When an added Mg atom in a-SiCN:H (H content 39 at.%) (mean over cells' lowest sites) is calculated with r2SCAN+rVV10 on r2SCAN geometries (remark: not checked against measurements; the glass is a bond-switching model), the transition level ε(2+/0) measured from the VBM is 1.18 eV.

We ran RPBE ΔSCF on r2SCAN+rVV10 geometries on a C atom (bonded to 2 H, O and C) of intact adsorbed BuOH on bare Cu(111) (coverage 1.14 per nm²) (remark: its lab check passed, but had no case like this) and found that its C 1s binding energy (referenced to the Fermi level, calibrated to one measured line) is 286.46 eV.

When w-Al<sub>0.75</sub>Sc<sub>0.25</sub>N with 6.25% Si and 2.08% compensating vacancies on the cation sublattice (stress-free, one quasi-random Al32Sc12Si3N48 cell) is calculated with GGA-PBEsol (remark: the same calculation in r2SCAN+rVV10 missed its lab check), the squared thickness-mode coupling factor k_t² is 18.1 %.

We ran r2SCAN+rVV10 on MoOCl4 adsorbed on a full inhibitor layer of butanethiol (bound by BuSH → C4H9S* + ½ H2; 5.9 per nm²) on bare Mo(110) (1.54 nm² cell) (remark: not checked against measurements; it binds more strongly between the inhibitors; the adsorbed precursor is ionized, so this holds only at about one per cell) and found that its energy of molecular adsorption, with negative values meaning bound is -2.08 eV.

We ran rev-vdW-DF2 on an ordered monolayer of the thiol C11H24S (R-SH → RS* + H*, R = undecyl, H* on a surface anion) on pristine m-HfO<sub>2</sub>(001) (3.79 molecules per nm², 1 per cell) (remark: this kind of calculation missed its lab check; such tilts were far too large) and found that its chain tilt angle from the surface normal is 49 °.

We ran transition-state theory on ωB97M(2)//PBE0-D3(BJ) on the gas-phase reaction Ge(NEt2)4 + H2O → Ge(NEt2)3(OH) + HNEt2 (remark: not checked against measurements; the barrier from the reactants' complex may be much higher) and found that its lg(k′/s⁻¹) at 200 °C and 100 Pa coreactant partial pressure, pseudo-first-order is -7.7, its lg(k′/s⁻¹) at 300 °C and 100 Pa coreactant partial pressure, pseudo-first-order is -6.1 and its lg(k′/s⁻¹) at 400 °C and 100 Pa coreactant partial pressure, pseudo-first-order is -4.9.

When gaseous ReS (name: rhenium monosulfide) is calculated with ωB97M-V//ωB97X-D3(BJ) (remark: not checked against measurements; a ground state's spin is unsure), the IE_v is 8.03 eV and the adiabatic ionization energy is 7.98 eV.

When tantalum impurity at the Σ5 (210)[001] symmetric tilt boundary in fcc iridium (substituting for Ir, 1.21 solute atoms per nm²) is calculated with PBEsol+SOC + Landauer transport (remark: the same calculation in r2SCAN missed its lab check on pure metals' clean boundaries; may not be converged), the increase in resistance-area product over the clean boundary is 0.074 fΩ m², the specific resistance is 0.570 fΩ m², the mean electron reflectance is 52.7 % and the Landauer conductance per unit cross-sectional area is 0.9246 ×10¹⁵ S/m².

We ran r2SCAN+rVV10 on CF<sub>2</sub> on TiN(111) capped by 1 ML O in the N lattice sites of the next layer (coverage 1.08 per nm², intact) (remark: an idealized termination) and found that its min. d(C–Ti), adsorbate C to surface Ti is 2.10 Å, its min. d(C–O), adsorbate C to surface O is 1.42 Å and its maximum adsorption-induced C–F bond length change is 0.027 Å.

We ran ωB97M-V//r2SCAN+rVV10 on the reaction Ge-H* + SiH3(NiPr2) → Ge-SiH3* + HNiPr2 (ligand exchange on a hydrogen-ended surface) on Ge(100)-(2×1), with one H on each dimer atom (1.28 nm² cell) (remark: not checked against measurements) and found that its forward reaction barrier from the adsorbed state is 0.70 eV, its apparent barrier referenced to separated reactants is 0.14 eV, its reverse activation energy from the adsorbed products is 0.56 eV and its overall kinetic barrier for reaction and desorption (largest cumulative climb between any state and a later one) is 0.73 eV.

We ran harmonic transition-state theory on optB88-vdW//rev-vdW-DF2 on cleavage of chlorine from surface-bound MoOCl<sub>4</sub>, with MoOCl<sub>3</sub> and Cl both staying adsorbed, on Mo<sub>3</sub>Si(110) terminated by silicon (remark: the same calculation in rev-vdW-DF2 missed its lab check on barriers) and found that its decadic logarithm of the forward rate coefficient in s⁻¹ at 200 °C is 12.0, its decadic logarithm of the forward rate coefficient in s⁻¹ at 300 °C is 12.1, its decadic logarithm of the forward rate coefficient in s⁻¹ at 400 °C is 12.2, its lg(k<sub>rev</sub>/s⁻¹) at 300 °C, site-normalised, unit coverages is 8.5 and its log10 of the reactive sticking coefficient at 300 °C is 0.0.

When a surface O atom (bonded to H and 2 Ti; donating an H bond to Br; level with the adsorbate-free surface's top heavy atom) beside reacted HBr (split into Br (on Ti) and H (on O)) on bare anatase-phase TiO<sub>2</sub> (101) substrate (coverage 0.86 per nm²) is calculated with r2SCAN ΔSCF on r2SCAN+rVV10 geometries (remark: its lab check passed, but had no case like this; other products may be lower), the oxygen 1s ionisation energy referred to the adsorbate-free surface's vacuum level after calibration against a single measured line is 537.16 eV, the E<sub>B</sub>(O 1s) − E<sub>B</sub>(substrate O 1s) is 1.58 eV, the O 1s CLS in the initial-state approximation, relative to the substrate peak is 0.52 eV and the final-state contribution to the O 1s core-level shift relative to the substrate peak is 1.06 eV.